Calculated properties

unfunctionalized (0001) face of hexagonal La2O3, surface O atom (bonded to O and 3 La; 1.4 Å below the adsorbate-free surface's top heavy atom) beside reacted F2 (split into 2 × F (on La)), θ = 0.83 nm⁻² / r²SCAN+rVV10 (remark: other products may be lower) / bond distance R(O–O) 1.48 angstrom / minimum bond distance r_min(O–La) 2.42 angstrom / maximum bond distance r_max(O–La) 2.53 angstrom